* Sr3Mo2O7 (C2/c), bands: r2scan, kelvin: 600: r²SCAN+DMFT on the frontier bands at 600 K, paramagnetic gap of the paramagnet by DMFT on the frontier bands 0.0 eV, lasting local moment by DMFT on the frontier bands 1.2 μB
* Ba4Lu2O4(O2)3 (P-1): r2SCAN meta-GGA formation energy -2.69 eV per atom
* post-spinel NaCrTiO4: r²SCAN+U (remark: the magnetic order is undecided) largest atomic moment 2.43 μB, magnetisation 0.49 T, lead of parallel spins over the best other order -1 meV per magnetic atom
* Zn3BN3 (R32): r2SCAN meta-GGA (remark: the magnetic order is undecided) net magnetic moment 0.04 μB per atom
* WFe4B2P (I4/mcm): r2SCAN meta-GGA largest atomic moment 2.28 μB, magnetisation 0.00 T, size of the spin polarisation at Fermi level 0.00 %, lead of parallel spins over the best other order -66 meV per magnetic atom
* AlV3N4 (P6_3/mmc): r2SCAN meta-GGA volume 8.4 Å³ per atom
* MnTaN (P4/nmm), j: 1.0, double counting: following, bands: r2scan, kelvin: 600: r²SCAN+DMFT at 600 K with J = 1 eV magnetic ions' share of the states at the poorer edge of the gap by DMFT, taken as 0 if there is no gap or a wide band sets it 0.00 %
* Cu5InO4 (P2_1/c): r2SCAN meta-GGA calculated band gap 0.00 eV
* Fe3B5 (P2_1/m): r2SCAN meta-GGA density 6.01 g/cm³, energy above competing phases 72 meV/atom, cohesive energy 5.75 eV/atom, states at Fermi level 0.43 per eV per atom
* ZnRh2SiS6 (C2/m): r²SCAN+rVV10 volume 17.8 Å³ per atom
* La2MgCo4 (Cmmm), double counting: fixed, kelvin: 600: PBEsol+DMFT at 600 K with a fixed double counting magnetic ions' share of the states at the poorer edge of the gap by DMFT, taken as 0 if there is no gap or a wide band sets it 0.00 %
* Li3O (P6_3/mcm): r2SCAN meta-GGA net magnetic moment 0.00 μB per atom